Ni3AgSn2Bi [Cm, #8], (010)-oriented surface, 10.4 Å slab | r²SCAN | mean distance to the closest neighbouring atom: 2.562 Å | distance between the top and bottom atomic planes of the slab: 8.573 Å | shortest interatomic distance: 2.442 Å
WReS4 [Pmmn, #59], two-dimensional crystal, 2-layer slab | r2SCAN+rVV10 | D(E) averaged from about 0.2 eV below to about 0.2 eV above EF: 0.449 states/eV per atom
Sc3RuGa2AlZn2 [Amm2, #38] | LDA | D(E) averaged from about 0.4 eV below to about 0.4 eV above EF: 0.765 states/eV per atom
A15 Mo3Sn [Pm-3n, #223], Pb atom occupying a Sn lattice site, 1 out of 8 | r²SCAN | unit-cell edge length a: 5.101 Å | doped-site bond distance d_avg, averaged over the 12 nearest neighbours: 2.876 Å | ΔV/V (per-atom volumes): 0.430 %
TiCoGe [P31m], Pd substituting for Ge (next to 3 Co and 6 Ti), 1 in 9 | HSE (remark: doubtful: it includes the strain energy of another functional's geometry) | substitution energy E_sub: 0.52 eV
Ti5Se4 [I4/m, #87], In atom occupying a Ti lattice site (12-fold site), 1 out of 15 | optB88-vdW | D(E) averaged from about 0.4 eV below to about 0.4 eV above EF: 0.724 states/eV per atom
CdAlSbS [R3m, #160], (11-20)-oriented surface, 8.5 Å slab | GGA-PBEsol | calculated minimum vertical band gap: 1.378 eV
Co8NiB2Si4 [I-42m, #121], neutral vacant B site, calculated in a cell of 30 atoms | HSE | D(E) averaged from about 0.4 eV below to about 0.4 eV above EF: 0.411 states/eV per atom
BaY3Ru [P63/mmc], neutral Ru vacancy, 30-atom cell, from the pure elements | PET-OMat-S (machine-learned potential) | E_form: 1.99 eV
SrLa5Au6 [Cmmm] | MACE-MPA-0 (machine-learned potential) | lowest zone-centre optic mode frequency (negative when imaginary): 25.92 cm⁻¹
KNa2CrO4 [I-42m, #121], (100)-oriented surface, 11.5 Å slab | HISS (remark: doubtful: it includes the strain energy of another functional's geometry) | γ_surf: 0.44 J/m^2
ScPt2Si [Cmcm], (010) surface, 14.6 Å film | r2SCAN-L (remark: doubtful: it includes the strain energy of another functional's geometry) | γ_surf: 1.84 J/m^2